Calculated properties

Q: What does PW6B95-D3(BJ)//ωB97X-D3(BJ) give for the gas-phase abstraction step [Ni(dmap)2] + CH3 → [Ni(CH3N(CH3)CHCH(CH3)O)(dmap)] + CH4 (dmap: 1-dimethylamino-2-propoxide) (remark: the same calculation in ωB97M-V missed its lab check on activation energies)?
A: The enthalpy of activation at 298 K (doublet pathway, from separated reactants) is 33.8 kJ mol⁻¹.